GeSe (P63/mmc, hexagonal), +2.4% biaxial strain in the (10-10) plane by r²SCAN => density of states N(E) averaged over approximately EF ± 0.2 eV 0.161 states/eV per atom, mean magnitude of the group velocity on the Fermi surface 4.393 10⁵ m/s, ΔE vs. the undeformed cell 8.423 meV atom⁻¹, mean in-plane normal stress in the tension-positive convention 2.393 GPa
BaCdTiSe4 (P21/m, monoclinic), -1% biaxial strain in the (100) plane by MACE-MPA-0 (machine-learned potential) (remark: doubtful: it relaxed to a cell whose proportions differ from the given one's by over 8%) => ΔE vs. the undeformed cell 0.423 meV atom⁻¹, mean in-plane normal stress in the tension-positive convention -0.214 GPa
Au2CuSn (Fm-3m, cubic) by GGA-PBEsol => theoretical band gap Eg 0.00 eV
MgCoSn2O6 (R3, rhombohedral) by GGA-PBEsol => enthalpy of formation -1.68 eV atom⁻¹
WCrFe (Imma, orthorhombic) by AM05 (remark: doubtful: it includes the strain energy of another functional's geometry) => enthalpy of formation -0.03 eV atom⁻¹
CaPdGa (P21/c, monoclinic), +1% biaxial strain in the (100) plane by HSE => theoretical band gap Eg 0.00 eV
EuPd6Bi (Cmmm, orthorhombic) by r²SCAN => density of states N(E) averaged over approximately EF ± 0.4 eV 0.929 states/eV per atom, spin polarisation of the electronic states near the Fermi level 60.38 %, maximum local spin moment 6.583 Bohr magnetons
Mg7Pb (P-6m2, hexagonal) by MACE-MPA-0 (machine-learned potential) => enthalpy of formation -0.02 eV atom⁻¹